{"formula": "C12H12IN3O", "sg": "P-1", "xc": "r2SCAN+rVV10", "computed Eg [eV]": 2.82}
{"formula": "Zr6Sb2N", "sg": "C2/m", "case": "antimony-121 Mössbauer spectra", "xc": "DFT (r2SCAN)", "Sb isomer shift relative to InSb [mm/s]": 2.15, "Mössbauer quadrupole coupling of antimony [mm/s]": -2.78, "zz component of the Sb electric-field-gradient tensor in its principal axis system [×10²¹ V/m²]": 6.35, "η of the EFG at Sb": 0.02}
{"formula": "AgPt7", "sg": "Fm-3m", "xc": "DFT (r2SCAN)", "ε2^inter(3 eV)": 11, "ε2^inter(5 eV)": 4.5}
{"formula": "ScMnAl5", "sg": "P4/mmm", "xc": "DFT (r2SCAN)", "ε2^inter(0.5 eV)": 45, "ε2^inter(0.75 eV)": 55, "ε2^inter(1 eV)": 42, "ε2^inter(1.25 eV)": 33, "ε2^inter(1.5 eV)": 28, "ε2^inter(2 eV)": 20}
{"formula": "InHf4N3", "sg": "P63/mmc", "xc": "DFT (r2SCAN)", "⟨q_Bader⟩(In) [e]": -0.83, "⟨q_Bader⟩(Hf) [e]": 1.71, "⟨q_Bader⟩(N) [e]": -2.00}
{"formula": "GaAgSc2", "sg": "Fm-3m", "xc": "DFT (r2SCAN)", "reflectance at 450 nm [%]": 41, "reflectance at 550 nm [%]": 46, "reflectance at 633 nm [%]": 47, "reflectance at 650 nm [%]": 47}
{"formula": "In8MgSr2", "sg": "P4/mmm", "xc": "DFT (r2SCAN)", "stiffness matrix element C11 [GPa]": 62.7, "stiffness matrix element C12 [GPa]": 15.8, "stiffness matrix element C13 [GPa]": 30.3, "stiffness matrix element C33 [GPa]": 57.5, "stiffness matrix element C44 [GPa]": 26.1, "stiffness matrix element C66 [GPa]": 14.4}
{"formula": "Sr2Sb2Te", "sg": "I4/mmm", "xc": "r2SCAN+rVV10", "size of the Sb NMR quadrupolar coupling CQ [MHz]": 623, "position of the highest-frequency peak in the antimony NQR spectrum [MHz]": 187, "zz component of the Te electric-field-gradient tensor in its principal axis system [×10²¹ V/m²]": 0.19, "η of the EFG at Te": 0.00}